Calculated properties

W2S3Te in P2/m
functional: rVV10
remark: doubtful
electron band mass: 0.58 m₀

Mg2Ge2PAs3 in C2
functional: r²SCAN
electron band mass: 0.13 m₀

AgPbI3 in Cmc21, sheet, 1L
functional: r2SCAN+D3(BJ)
electron band mass: 0.44 m₀

Zn2Cd2STe3 in Cmm2
functional: GLLB-SC
electron band mass: 0.10 m₀

In7GaSe8 in Cm
functional: r2SCAN+D3(BJ)
electron band mass: 0.12 m₀

InGa3Se4 in P2/m, sheet, N = 2 layers
functional: r2SCAN+D4
electron band mass: 0.16 m₀

SnSi2Ge3 in C2/m
functional: HSE
electron band mass: 0.07 m₀

Ba3Lu4O9 in R3
functional: r²SCAN
electron band mass: 0.49 m₀

Sr2Ca6Si3Ge in Pm
functional: GGA-PBEsol
electron band mass: 0.19 m₀

Li3PS4 in I-42m
functional: TASK
remark: doubtful
electron band mass: 1.83 m₀

K2CdGeSeS3 in Cm
functional: DFT-LDA
remark: doubtful: the result may owe much to the strain of another method's geometry
electron band mass: 0.26 m₀

Ti2N2S in Cmc21
functional: LMBJ
electron band mass: 1.07 m₀

Pb2CdO2Cl2 in C2/m, sheet, N = 2 layers
functional: r2SCAN+rVV10
electron band mass: 0.48 m₀

GeS2 in P21/c
functional: PBEsol+D3(BJ)
electron band mass: 0.72 m₀

Hf2Sn3S9Se in Cm
functional: DFT-LDA
electron band mass: 0.54 m₀

CaOBr in C2/m
functional: HSE06+D3
remark: doubtful
electron band mass: 1.21 m₀

SbSeO in C2, sheet, N = 4 layers
functional: GGA-PBEsol
electron band mass: 0.46 m₀

Sr3STeSe in P2/m
functional: GLLB-SC
remark: doubtful
electron band mass: 0.41 m₀

In3GaSe4 in Cm
functional: DFT-LDA
remark: doubtful: the gap is so narrow that the bands may be inverted
electron band mass: 0.06 m₀

WMo2Se3Te3 in Cm
functional: vdW-DF-cx
remark: doubtful
electron band mass: 0.54 m₀

Cs4ZnAs2 in R-3m
functional: vdW-DF3-opt1
electron band mass: 0.25 m₀

Sn2PtS6 in C2/m, sheet, 2 layers
functional: r2SCAN+D3(BJ)
electron band mass: 0.70 m₀

Pb4CdS2Te3 in Cm
functional: GGA-PBEsol
electron band mass: 0.19 m₀

CaMg2CdTe3Se in Immm
functional: GGA-PBEsol
electron band mass: 0.22 m₀